First-principles data

Q: What does DFT (r2SCAN) give for Tl2Sb (I4/mcm)?
A: The ΔE<sub>f</sub> is 0.02 eV/atom.

Q: What does rev-vdW-DF2 give for ZnNH (Pca21)?
A: The ΔE<sub>f</sub> is -0.14 eV/atom.

Q: What does r2SCAN+rVV10 give for monoclinic NiTa<sub>2</sub>Se<sub>5</sub>?
A: The ΔE<sub>f</sub> is -0.83 eV/atom.

Q: What does DFT (PBEsol) give for orthorhombic KOCN (potassium isocyanate) (Amm2, #38)?
A: The ΔE<sub>f</sub> is -0.99 eV/atom.

Task: estimate the r2SCAN+rVV10 result for tetragonal Ba<sub>2</sub>BiSbBr<sub>2</sub> (P-4m2, #115).
Answer: ΔE<sub>f</sub> -1.73 eV/atom

Q: What does HSE06+D3 give for orthorhombic PdSiS<sub>3</sub> (Pmma, #51)?
A: The ΔE<sub>f</sub> is -0.64 eV/atom.

Q: What does DFT (r2SCAN) give for triclinic Li<sub>10</sub>SrGe<sub>6</sub>O<sub>18</sub> (P1, #1)?
A: The ΔE<sub>f</sub> is -2.11 eV/atom.

Q: What does hybrid DFT (HSE06) give for tetragonal SrBiO<sub>2</sub>Cl (I4mm, #107)?
A: The ΔE<sub>f</sub> is -2.01 eV/atom.

Q: What does DFT (r2SCAN) give for tetragonal Hf<sub>2</sub>FeH<sub>2</sub> (I4/mmm, #139)?
A: The ΔE<sub>f</sub> is -0.38 eV/atom.

Task: estimate the r2SCAN+rVV10 result for trigonal Ca<sub>3</sub>O<sub>2</sub> (P-3m1, #164).
Answer: ΔE<sub>f</sub> -2.50 eV/atom

Task: estimate the r2SCAN+rVV10 result for Na2MgSnS4 (P2/m).
Answer: ΔE<sub>f</sub> -1.21 eV/atom

Q: What does r2SCAN+rVV10 give for trigonal NaTi<sub>2</sub>NbS<sub>6</sub> (P-31m, #162)?
A: The ΔE<sub>f</sub> is -1.46 eV/atom.

Task: estimate the DFT (r2SCAN) result for cubic Pd<sub>9</sub>Al<sub>16</sub> (Fm-3m, #225).
Answer: ΔE<sub>f</sub> -0.68 eV/atom

Task: estimate the DFT (r2SCAN) result for orthorhombic CsBO(OH)<sub>2</sub> (Cmm2, #35).
Answer: ΔE<sub>f</sub> -1.84 eV/atom

Q: What does r2SCAN+rVV10 give for trigonal TiGe<sub>2</sub>O<sub>6</sub> (P-31m, #162)?
A: The ΔE<sub>f</sub> is -2.33 eV/atom.

Q: What does r2SCAN+rVV10 give for triclinic ordered K<sub>0.5</sub>Na<sub>0.5</sub>SbS<sub>2</sub> (P-1, #2)?
A: The ΔE<sub>f</sub> is -0.84 eV/atom.

Q: What does DFT (r2SCAN) give for KAgBi2S4 (Cmc21)?
A: The ΔE<sub>f</sub> is -0.61 eV/atom.

Task: estimate the DFT (r2SCAN) result for monoclinic K<sub>5</sub>InB<sub>6</sub>O<sub>12</sub> (C2, #5).
Answer: ΔE<sub>f</sub> -2.36 eV/atom

Q: What does DFT (r2SCAN) give for tetragonal ordered Cs<sub>0.5</sub>Rb<sub>0.5</sub>N<sub>3</sub> (P4/mcc, #124)?
A: The ΔE<sub>f</sub> is -0.18 eV/atom.

Task: estimate the DFT (PBEsol) result for orthorhombic Nb<sub>3</sub>BN (Cmcm, #63).
Answer: ΔE<sub>f</sub> -0.93 eV/atom

Q: What does r2SCAN+rVV10 give for IrY3I2Br (P21/m, #11)?
A: The ΔE<sub>f</sub> is -1.40 eV/atom.

Q: What does vdW-DF-cx give for monoclinic ZrSi<sub>2</sub>S<sub>6</sub> (C2/m, #12)?
A: The ΔE<sub>f</sub> is -0.84 eV/atom.

Task: estimate the DFT (r2SCAN) result for tetragonal Nb<sub>4</sub>CoBe (P4/mbm, #127).
Answer: ΔE<sub>f</sub> -0.09 eV/atom

Task: estimate the r2SCAN+rVV10 result for LiGaCl4 (I-4).
Answer: ΔE<sub>f</sub> -1.66 eV/atom